First-principles data

crystal, system, method, remark, result
adsorbed CH3C(C)CC(CH)CH2 on Ru(10-15), -, r2SCAN+rVV10//rev-vdW-DF2, the same calculation in rev-vdW-DF2 missed its lab check, formation energy with CH4(g) and H2(g) as reference states 6.41 eV
one added water molecule (whole or as two hydroxyls) in amorphous In-Ga oxide (In:Ga = 2:1), "at a site beside a void where it rests at charge 0 as two hydroxyls, with O bonded to Ga at 2.00 Å, In at 2.18 Å, In at 2.24 Å, and O bonded to In at 2.27 Å, In at 2.27 Å, In at 2.39 Å, Fermi level at the conduction band minimum, against water vapour", HISS, "a learned potential made the glass; not checked against measurements, and a related check on crystals missed; without dispersion; one site in one model", charged-state formation energy (q = 0) -1.18 eV
interstitial oxygen in amorphous indium gallium zinc oxide (In:Ga:Zn = 4:1:1), "mean over sites, E_F = E_CBM, vs. ½O2", HSE06 (relaxed in HSE06), "a learned potential made the glass; not checked against measurements, and a related check on crystals missed", charged-state formation energy (q = 0) 0.77 eV; charged-state formation energy (q = -1) 0.41 eV; charged-state formation energy (q = -2) -0.71 eV
interstitial F in amorphous In-Zn oxide (In:Zn = 1:3), "at a site where it rests at charge -1 as a fluoride ion, with F bonded to In at 2.27 Å, Zn at 2.31 Å, Zn at 2.34 Å, In at 2.39 Å, Fermi level at the conduction band minimum, against ½F2", DD-PBE0, a learned potential made the glass; not checked against measurements; one site in one model, charged-state formation energy (q = -1) -2.88 eV
CH2CH* on Si-terminated CoSi2(111), -, r2SCAN+rVV10//rev-vdW-DF2, the same calculation in rev-vdW-DF2 missed its lab check, formation energy with CH4(g) and H2(g) as reference states 1.74 eV
vacant O site near the boundary between non-crystalline Al2O3 and non-crystalline In3GaZn2O8, "interface 1, depth 2.6 Å into a-In3GaZn2O8, CN(In) = 3, CN(Zn) = 1, Fermi energy at the a-In3GaZn2O8 VBM, molecular O2 as reference", HISS, one site in one model; not checked against measurements, ΔH_f (q = 0) 3.54 eV
interstitial H near the interface of Si3N4 on the polar faces of Al0.25Ga0.75N, "5.0 Å into the amorphous Si3N4 from interface 1, the metal face, (0001), of Al0.25Ga0.75N against Si3N4, bonded to 1 N at charge +1, bonded to 1 Si at charge -1, Fermi level at the VBM of Al0.25Ga0.75N, against H2 molecules", hybrid DFT (HSE06), one site in one model; not checked against measurements, ΔH_f (q = 0) 2.04 eV; ΔH_f (q = -1) 3.60 eV
AlH(N(CH3)2) adsorbed on Al/Rh-terminated RhAl(110), -, rev-vdW-DF2, this method missed its lab check, "reaction energy to form it from solid aluminum and gaseous CH4, NH3 and H2 -0.45 eV"
Ni(cyclo[CCHCHCHCH])(CH2CHCH2) on Ni(111), -, r2SCAN+rVV10//rev-vdW-DF2, the same calculation in rev-vdW-DF2 missed its lab check, "E_f [reference phases: Ni(s), CH4(g), H2(g)] 8.48 eV"
"hole-induced peroxide defect (self-trapped holes, net charge +2) in underdense amorphous InGaZnO4 (4.75 g/cm³)", "on atoms within a few Å of an O site at the top of the valence band, originally bonded to Ga at 1.85 Å, Zn at 1.99 Å, In at 2.07 Å, Fermi level at the conduction band minimum, against the perfect film", DFT (r2SCAN), "a learned potential made the glass; not checked against measurements, and a related check on crystals missed; one site in one model; the holes would rather be in the valence band", charged-state formation energy (q = +2) 3.41 eV
adsorbed CH2C(O)CCO on Ir(211), -, optB88-vdW//rev-vdW-DF2, the same calculation in rev-vdW-DF2 missed its lab check, E_f [CH4(g)/H2O(g)/H2(g) reference] 4.46 eV
CH3CHI adsorbate on Mo(110) precovered with acetylacetonate (acac) at an areal density of 2.3 nm⁻², "1.75 nm² cell, acac: acetylacetonate", rev-vdW-DF2, this method missed its lab check on clean surfaces; an adsorbed state may be short-lived, E_f [CH4(g)/HI(g)/H2(g) reference] 1.32 eV
N on O's site in amorphous In-Ga-Zn oxide (In:Ga:Zn = 3:2:1), "at an O site originally bonded to Ga at 1.87 Å, Zn at 2.04 Å, Zn at 2.09 Å, In at 2.10 Å, Fermi level at the conduction band minimum, against ½N2 and ½O2", DFT (r2SCAN), "a learned potential made the glass; not checked against measurements, and a related check on crystals missed; one site in one model", charged-state formation energy (q = -1) 4.17 eV
HCOO adsorbed on Rh(111) with a precoverage of 4.0 CH3C nm⁻², lateral cell area: 1.01 nm², r2SCAN+rVV10//rev-vdW-DF2, the same calculation in rev-vdW-DF2 missed its lab check on clean surfaces; the slab's lower magnetic state isn't used, E_f [H2O(g)/CH4(g)/H2(g) reference] 1.18 eV; ΔE_ads relative to the clean surface (positive = weaker adsorption) 0.01 eV
"missing oxygen atom in amorphous In-Ga-Zn oxide with In, Ga and Zn in the atomic ratio 5:1:6", "mean over sites, E_F = E_CBM, vs. ½O2", HISS, "a learned potential made the glass; not checked against measurements; some of its traps are shallow in r2SCAN, and may ionise in a larger cell", charged-state formation energy (q = 0) 3.63 eV
"missing oxygen atom in amorphous In-Ga-Zn oxide with In, Ga and Zn in the atomic ratio 1:1:2", "mean over sites, E_F = E_CBM, vs. ½O2", DFT (r2SCAN), a learned potential made the glass; not checked against measurements, charged-state formation energy (q = +2) 3.35 eV